Simulation summary

TaC in Fm-3m, slip by 1/2[1-10] on (111) / r2SCAN meta-GGA / modulus of the Burgers vector for this slip: 3.155 angstrom